Formula & Symmetry & System & Functional & Remark & Result \\
\hline
In$_3$GaSe$_3$S & No. 156 & arsenic substituting for sulfur (AsS), 1 in 4 & PBE+D3(BJ) & doubtful: the moment doesn't fit the electron count, so bands are partly filled on this k-mesh & net spin moment of the cell 0.556 μB; largest spin moment on one atom 0.060 μB \\
2H-WSe$_2$ & - & chlorine substituting for selenium (ClSe), under -0.5% of biaxial strain in the (0001) plane, 1 in 16 & DFT (LDA) & doubtful: the cell isn't fully relaxed & net spin moment of the cell 0.001 μB; largest spin moment on one atom 0.001 μB \\
CrO3 & Ama2 & N substituting for O (site 2 of 3), 1 in 24 & PBE+D3(BJ) & - & net spin moment of the cell 1.003 μB \\
CsLiBr$_2$ & No. 129 & neutral bromine vacancy defect (VBr) (6-fold site), 32-atom cell & DFT-PBE & - & net spin moment of the cell 0.999 μB; largest spin moment on one atom 0.016 μB \\